First-principles data

* Te in 2 µm of silicon, doped to 8e15 cm⁻³: PBE plus HSE06's difference at one k-point, with HSE06 band edges first level above the valence edge 0.643 eV, last level's depth under the conduction edge 0.210 eV